formula, space group, functional, result
NaAgAl2S4, I-42m, DFT (r2SCAN), electric field gradient Vzz at Na -1.33 ×10²¹ V/m²; quadrupole asymmetry parameter for sodium 0.00; Na quadrupolar coupling constant CQ (absolute value) 3.34 MHz; highest nuclear quadrupole resonance frequency of sodium 1.67 MHz; electric field gradient Vzz at Ag -8.03 ×10²¹ V/m²; quadrupole asymmetry parameter for silver 0.00
LaAgAuGe2, I-4m2, DFT (r2SCAN), Drude plasma energy ħΩ_p 4.46 eV; Fermi velocity vF (rms) 7.78 ×10⁵ m/s; ρλ 19.9 ×10⁻¹⁶ Ω m²